First-principles data

Compound; Space group; Theory; Reflectance at a wavelength of 450 nm [%]; Reflectance at a wavelength of 550 nm [%]; Reflectance at a wavelength of 633 nm [%]; Reflectance at a wavelength of 650 nm [%]
PtPd₂La; #123; r2SCAN meta-GGA; 50; 50; 52; 52
RuNi₂Ti₃; #123; r2SCAN meta-GGA; 51; 45; 44; 45
Cu₅RuY₆; #65; r2SCAN meta-GGA; 41; 44; 47; 48
Cu₄Pt₃Sc₂; #12; r2SCAN meta-GGA; 52; 46; 46; 46
AlCo₆Ti; #123; r2SCAN meta-GGA; 56; 61; 65; 65
CaRh2GaSi; I4mm; r2SCAN meta-GGA; 47; 50; 52; 52
TiAuS₂; #166; r2SCAN meta-GGA; 26; 35; 32; 32
La₅As₄S; #71; r2SCAN+rVV10; 30; 31; 33; 33
EuAl2Si2; P-3m1; r2SCAN meta-GGA; 48; 41; 39; 39
InAu₅Ba; #166; r2SCAN meta-GGA; 50; 58; 64; 65
CsCl-type PdLi; #221; r2SCAN meta-GGA; 55; 58; 57; 58
PdRuLaGe₂; #119; r2SCAN meta-GGA; 39; 44; 53; 54
Cu₆TaZr₂; #191; r2SCAN meta-GGA; 60; 63; 62; 61
AlNiPt₂; #65; r2SCAN meta-GGA; 53; 58; 59; 59
ZnPtNb; #194; r2SCAN meta-GGA; 63; 63; 65; 65
AlLa₂Ge₃; #44; r2SCAN meta-GGA; 45; 44; 50; 52
Y3RhIn3Sn2; P-62m; r2SCAN meta-GGA; 47; 52; 50; 51
AlZn₁₁Zr; #12; r2SCAN meta-GGA; 67; 62; 60; 59
Rh₄Ba₃Si₁₆; #139; r2SCAN meta-GGA; 49; 49; 53; 54
GaNi₂; #194; r2SCAN meta-GGA; 38; 51; 60; 62
Al₅Cu₅Sr₂; #38; r2SCAN meta-GGA; 57; 61; 58; 58
ordered Hf₀.₅Zr₀.₅Cu₃; #25; r2SCAN meta-GGA; 50; 49; 53; 54
MnCr₂Si; #71; r2SCAN meta-GGA; 57; 57; 57; 57
Cu6TiMoSe8; P-42m; r2SCAN meta-GGA; 33; 31; 28; 28